Computed values

Crystal & System & Method & Remark & Log10 of the rate constant of crossing the barrier in s⁻¹ (from the adsorbed state, 25 °C) & Log10 of the rate constant of crossing the barrier in s⁻¹ (from the adsorbed state, 250 °C) & Log10 of the rate constant of crossing the barrier in s⁻¹ (from the adsorbed state, 600 °C) \\
\hline
amorphous SiO2 with 2.1 OSiMe3 and 2.1 OH per nm² & etch step (*O)3Si(OH) + HF(g) + H2O(g) → (*O)3SiF + H2O(g) + H2O(g) (HF replacing OH, with H2O as the proton's relay), at the Si that starts bonded to O at 1.60, O at 1.61, O at 1.62 and O at 1.65 Å, whose 1.62 Å bond breaks, 1.45 nm² cell & transition-state theory on RPBE//r2SCAN+rVV10 & r2SCAN+rVV10 missed its lab check on barriers; one patch of a glass that a learned potential made; one site of one small amorphous model & -13.6 & -3.0 & 2.6 \\